Compound; Symmetry; System; Method; Remark; Result
LaNi2Zn3; Amm2; (011) surface, no spin; r2SCAN; -; specific surface energy 1.04 J/m^2
Sr4AgInTe2O12; #2; -; r2SCAN; -; average volume per atom 13.8 Å³ per atom
CaCdZnAs2; #156; -; r2SCAN; -; average volume per atom 22.6 Å³ per atom
Ti3BO; #14; -; r2SCAN; -; "shear modulus G 143 GPa; Young's modulus 347 GPa"
Li2Mg30Zn8O39; P-4m2; -; r2SCAN; -; K0 160 GPa
ZnFeSi2N4; #4; -; r2SCAN; -; K0 209 GPa
HoErOsB6; #55; -; r²SCAN+rVV10; 4f moments left out; magnetic moment per atom 0.00 μ_B/atom
K2PbOTe; #2; -; r2SCAN; -; average volume per atom 34.7 Å³ per atom